Crystal & Space group & Case & Method & Remark & E_c at r_0 = b, B/P core average [eV/Å] & Average line energy of the B- and P-terminated dislocation cores, sum of core, elastic strain and fault terms [eV/Å] & Elastic energy prefactor Kb²/(4π) of the dislocation line [eV/Å] & Volume change per unit dislocation length, B/P core average [Å³/Å] \\
\hline
boron phosphide & F-43m & 90° Shockley partial dislocation, Burgers vector 1/6⟨112⟩, line along ⟨110⟩, glide plane (111), core structure: glide set, with the double-period reconstruction, dipole array with cores 16 Å apart & r²SCAN & not checked against measurements & 0.336 & 1.072 & 0.336 & 1.0 \\